Task: estimate the r²SCAN result for HoB12 (space group Fm-3m).
Answer: mean Ho Bader volume 12.9 Å^3 and mean B Bader volume 7.6 Å^3

Task: estimate the r²SCAN+rVV10 result for tetragonal CsPbI₂Cl (space group P4/mmm).
Answer: mean Cs Bader volume 46.2 Å^3, mean Pb Bader volume 24.5 Å^3, mean I Bader volume 55.5 Å^3 and mean Cl Bader volume 39.0 Å^3

Task: estimate the r²SCAN result for tetragonal La₂Ir₃PtSn₄ (space group P4̄m2).
Answer: mean La Bader volume 22.2 Å^3, mean Ir Bader volume 25.6 Å^3, mean Pt Bader volume 24.0 Å^3 and mean Sn Bader volume 19.1 Å^3

Task: estimate the r²SCAN+rVV10 result for rhombohedral Cs₃Pm₃PaS₈ (space group R3̄m).
Answer: mean Cs Bader volume 37.2 Å^3, mean Pm Bader volume 18.7 Å^3, mean Pa Bader volume 20.3 Å^3 and mean S Bader volume 34.1 Å^3

Q: What does r²SCAN give for trigonal CeMgNi₂As₂ (space group P3̄m1)?
A: The mean Ce Bader volume is 20.4 Å^3, the mean Mg Bader volume is 5.3 Å^3, the mean Ni Bader volume is 15.3 Å^3 and the mean As Bader volume is 22.4 Å^3.

Q: What does r²SCAN give for Ag4As (space group I4/m)?
A: The mean Ag Bader volume is 17.1 Å^3 and the mean As Bader volume is 19.8 Å^3.

Task: estimate the r²SCAN result for orthorhombic Zr₂CuAs (space group Amm2).
Answer: mean Zr Bader volume 15.9 Å^3, mean Cu Bader volume 17.9 Å^3 and mean As Bader volume 22.5 Å^3

Task: estimate the r²SCAN result for tetragonal Ba₂Pt₄ZnGe₃ (space group P4̄m2).
Answer: mean Ba Bader volume 23.5 Å^3, mean Pt Bader volume 24.2 Å^3, mean Zn Bader volume 13.9 Å^3 and mean Ge Bader volume 16.8 Å^3

Q: What does r²SCAN+rVV10 give for monoclinic ZnAu₂Cl₈ (space group C2/c)?
A: The mean Zn Bader volume is 10.3 Å^3, the mean Au Bader volume is 19.0 Å^3 and the mean Cl Bader volume is 27.6 Å^3.

Q: What does r²SCAN give for Hf2RuGa3 (space group P63/mmc)?
A: The mean Hf Bader volume is 15.5 Å^3, the mean Ru Bader volume is 20.4 Å^3 and the mean Ga Bader volume is 15.5 Å^3.

Task: estimate the r²SCAN result for Sc2Au8Zn (space group Immm).
Answer: mean Sc Bader volume 10.2 Å^3, mean Au Bader volume 20.8 Å^3 and mean Zn Bader volume 11.1 Å^3

Task: estimate the r²SCAN result for monoclinic Co₄IrS₈ (space group C2/m).
Answer: mean Co Bader volume 9.0 Å^3, mean Ir Bader volume 15.1 Å^3 and mean S Bader volume 18.7 Å^3

Q: What does r²SCAN give for orthorhombic LaIrAs₂ (space group Cmcm)?
A: The mean La Bader volume is 21.8 Å^3, the mean Ir Bader volume is 20.9 Å^3 and the mean As Bader volume is 20.6 Å^3.

Task: estimate the r²SCAN result for hexagonal MgCu₃Zn₃ (space group P6₃/m).
Answer: mean Mg Bader volume 5.4 Å^3, mean Cu Bader volume 15.4 Å^3 and mean Zn Bader volume 13.9 Å^3

Task: estimate the r²SCAN result for hexagonal La₃Mg₃Ir₂In (space group P6̄2m).
Answer: mean La Bader volume 23.5 Å^3, mean Mg Bader volume 8.2 Å^3, mean Ir Bader volume 37.6 Å^3 and mean In Bader volume 46.4 Å^3

Task: estimate the r²SCAN+rVV10 result for Sn2Sb2Te5 (space group P-3m1).
Answer: mean Sn Bader volume 26.5 Å^3, mean Sb Bader volume 26.4 Å^3 and mean Te Bader volume 37.5 Å^3

Task: estimate the r²SCAN result for tetragonal Ti₃Nb₂Pd (space group P4/mmm).
Answer: mean Ti Bader volume 11.9 Å^3, mean Nb Bader volume 21.6 Å^3 and mean Pd Bader volume 22.0 Å^3

Task: estimate the r²SCAN result for orthorhombic CePtH₅ (space group Imm2).
Answer: mean Ce Bader volume 19.8 Å^3, mean Pt Bader volume 21.4 Å^3 and mean H Bader volume 6.2 Å^3

Q: What does r²SCAN give for trigonal Nb₄Ga₂CN (space group P3̄m1)?
A: The mean Nb Bader volume is 13.9 Å^3, the mean Ga Bader volume is 18.2 Å^3, the mean C Bader volume is 10.6 Å^3 and the mean N Bader volume is 10.3 Å^3.

Task: estimate the r²SCAN result for BaSrPuN3 (space group C2/c).
Answer: mean Ba Bader volume 27.4 Å^3, mean Sr Bader volume 18.1 Å^3, mean Pu Bader volume 18.4 Å^3 and mean N Bader volume 18.0 Å^3

Task: estimate the r²SCAN result for ZrNF (space group R-3m).
Answer: mean Zr Bader volume 10.6 Å^3, mean N Bader volume 13.5 Å^3 and mean F Bader volume 11.3 Å^3

Task: estimate the r²SCAN result for orthorhombic Ca₂Pt₂Cu (space group Immm).
Answer: mean Ca Bader volume 13.6 Å^3, mean Pt Bader volume 28.0 Å^3 and mean Cu Bader volume 18.2 Å^3

Task: estimate the r²SCAN result for orthorhombic BaCu₂HfS₄ (space group I222).
Answer: mean Ba Bader volume 27.6 Å^3, mean Cu Bader volume 16.1 Å^3, mean Hf Bader volume 14.2 Å^3 and mean S Bader volume 29.3 Å^3

Q: What does r²SCAN give for hexagonal Re₆RhPt (space group P6̄m2)?
A: The mean Re Bader volume is 14.2 Å^3, the mean Rh Bader volume is 14.7 Å^3 and the mean Pt Bader volume is 16.6 Å^3.

Q: What does r²SCAN+U give for CuSe3O9 (space group Cc)?
A: The mean Cu Bader volume is 11.0 Å^3, the mean Se Bader volume is 11.0 Å^3 and the mean O Bader volume is 16.6 Å^3.

Q: What does r²SCAN+rVV10 give for C13H20O5 (space group P21)?
A: The mean C Bader volume is 7.2 Å^3, the mean H Bader volume is 6.6 Å^3 and the mean O Bader volume is 14.9 Å^3.

Q: What does r²SCAN give for tetragonal NaCdScF₆ (space group P4₂nm)?
A: The mean Na Bader volume is 8.1 Å^3, the mean Cd Bader volume is 14.6 Å^3, the mean Sc Bader volume is 8.2 Å^3 and the mean F Bader volume is 16.1 Å^3.

Q: What does r²SCAN give for La2Co3PdAs4 (space group P-4m2)?
A: The mean La Bader volume is 20.2 Å^3, the mean Co Bader volume is 13.1 Å^3, the mean Pd Bader volume is 18.4 Å^3 and the mean As Bader volume is 19.2 Å^3.

Task: estimate the r²SCAN result for tetragonal NbPt₆Ag (space group P4/mmm).
Answer: mean Nb Bader volume 11.3 Å^3, mean Pt Bader volume 16.6 Å^3 and mean Ag Bader volume 13.8 Å^3

Task: estimate the r²SCAN result for Ca2Pt3Ge5 (space group Ibam).
Answer: mean Ca Bader volume 13.7 Å^3, mean Pt Bader volume 24.2 Å^3 and mean Ge Bader volume 17.8 Å^3

Q: What does r²SCAN+rVV10 give for orthorhombic Sr₂MgBiSb (space group Cmc2₁)?
A: The mean Sr Bader volume is 22.2 Å^3, the mean Mg Bader volume is 8.5 Å^3, the mean Bi Bader volume is 57.6 Å^3 and the mean Sb Bader volume is 62.6 Å^3.

Q: What does r²SCAN+U give for monoclinic Mn₂O(PO₄) (space group C2/c)?
A: The mean Mn Bader volume is 9.1 Å^3, the mean P Bader volume is 2.8 Å^3 and the mean O Bader volume is 14.3 Å^3.